DFT results

Ba2RuAlO6 in Fm-3m; SevenNet-l3i5 (machine-learned potential) (remark: not the ground state); G_VRH: 68.28 GPa; Young's modulus (Voigt–Reuss–Hill average): 179.2 GPa; second-order elastic constant C11: 205.7 GPa; second-order elastic constant C12: 135.7 GPa; second-order elastic constant C44: 106.6 GPa; ν_H: 0.312
CoO3V in Cmcm; PET-OMat-S (machine-learned potential); G_VRH: 22.48 GPa; Young's modulus (Voigt–Reuss–Hill average): 63.19 GPa; ν_H: 0.406; aggregate compressional wave velocity V_P: 6.270 km s⁻¹; transverse elastic wave velocity in the polycrystal: 2.497 km s⁻¹; θ_D from elastic constants: 345.0 K
MgTiIrTl in F-43m; PET-OMAD-S (machine-learned potential); G_VRH: 12.24 GPa; Young's modulus (Voigt–Reuss–Hill average): 35.71 GPa; second-order elastic constant C11: 143.5 GPa; second-order elastic constant C12: 141.4 GPa; second-order elastic constant C44: 36.07 GPa; ν_H: 0.458
TlAlPAs in P-4m2; PBEsol; G_VRH: 31.17 GPa; Young's modulus (Voigt–Reuss–Hill average): 80.36 GPa; second-order elastic constant C11: 114.5 GPa; second-order elastic constant C12: 29.80 GPa; second-order elastic constant C13: 49.09 GPa
ordered Sn0.8Ge0.1Si0.1 in I-4; MACE-MPA-0 (machine-learned potential); G_VRH: 13.09 GPa; Young's modulus (Voigt–Reuss–Hill average): 35.34 GPa; second-order elastic constant C11: 54.05 GPa; second-order elastic constant C12: 30.47 GPa; second-order elastic constant C13: 33.20 GPa; second-order elastic constant C33: 52.26 GPa
Pb8SSe6Te in Cmmm; PBEsol; G_VRH: 29.88 GPa; Young's modulus (Voigt–Reuss–Hill average): 75.46 GPa; ν_H: 0.263; aggregate compressional wave velocity V_P: 3.345 km s⁻¹; transverse elastic wave velocity in the polycrystal: 1.897 km s⁻¹; θ_D from elastic constants: 205.3 K
AsInS4Zn in Imma; PET-MAD-S 1.6+D3(BJ) (machine-learned potential); G_VRH: 29.41 GPa; Young's modulus (Voigt–Reuss–Hill average): 78.19 GPa; ν_H: 0.330; aggregate compressional wave velocity V_P: 5.129 km s⁻¹; transverse elastic wave velocity in the polycrystal: 2.586 km s⁻¹; θ_D from elastic constants: 314.5 K
Ti2MoAl in P42/mmc; PET-OMAD-S (machine-learned potential); G_VRH: 60.21 GPa; Young's modulus (Voigt–Reuss–Hill average): 157.9 GPa; second-order elastic constant C11: 226.4 GPa; second-order elastic constant C12: 97.76 GPa; second-order elastic constant C13: 87.67 GPa; second-order elastic constant C33: 258.7 GPa
Mg3CdSe4 in P-43m; PBEsol; G_VRH: 15.06 GPa; Young's modulus (Voigt–Reuss–Hill average): 40.98 GPa; highest Γ-point phonon frequency of the simulation cell: 298.0 1/cm; ΔE_mix vs. F-43m MgSe and F-43m CdSe: 1.026 meV atom⁻¹; ν_H: 0.360; aggregate compressional wave velocity V_P: 4.204 km s⁻¹
AsBi9Sb2 in P1; rVV10; G_VRH: 15.56 GPa; Young's modulus (Voigt–Reuss–Hill average): 40.41 GPa; ν_H: 0.299
Ba2O6PtZr in Fm-3m; PBEsol; G_VRH: 94.26 GPa; Young's modulus (Voigt–Reuss–Hill average): 240.0 GPa; second-order elastic constant C11: 348.2 GPa; second-order elastic constant C12: 90.10 GPa; second-order elastic constant C44: 76.23 GPa
PtRhSi in F-43m; MACE-MPA-0 (machine-learned potential); G_VRH: 77.45 GPa; Young's modulus (Voigt–Reuss–Hill average): 206.3 GPa; second-order elastic constant C11: 365.5 GPa; second-order elastic constant C12: 123.5 GPa; second-order elastic constant C44: 56.99 GPa; ν_H: 0.332
Ba2FN in R-3m; PBEsol; G_VRH: 24.99 GPa; Young's modulus (Voigt–Reuss–Hill average): 64.79 GPa; second-order elastic constant C11: 95.63 GPa; second-order elastic constant C12: 36.16 GPa; second-order elastic constant C13: 35.57 GPa
Si5Sn in I-4m2; GFN1-xTB (tight binding); G_VRH: 36.32 GPa; Young's modulus (Voigt–Reuss–Hill average): 94.82 GPa; second-order elastic constant C11: 136.2 GPa; second-order elastic constant C12: 41.71 GPa; second-order elastic constant C13: 63.62 GPa; second-order elastic constant C33: 120.5 GPa
Ge3O8Ti in Pmmm; PBEsol; G_VRH: 125.3 GPa; Young's modulus (Voigt–Reuss–Hill average): 317.5 GPa; ν_H: 0.267; aggregate compressional wave velocity V_P: 8.369 km s⁻¹; transverse elastic wave velocity in the polycrystal: 4.721 km s⁻¹
Cs2AsOF5 in I4mm; MACE-MPA-0 (machine-learned potential); G_VRH: 4.01 GPa; Young's modulus (Voigt–Reuss–Hill average): 11.05 GPa; second-order elastic constant C11: 17.69 GPa; second-order elastic constant C12: 12.15 GPa; second-order elastic constant C13: 12.63 GPa; second-order elastic constant C33: 31.29 GPa